According to PET-MAD-S 1.6 (machine-learned potential), LuGeTe (P4/nmm) has a wavenumber of the lowest-lying optical phonon at the Brillouin zone centre (negative if imaginary) of 63.49 cm-1.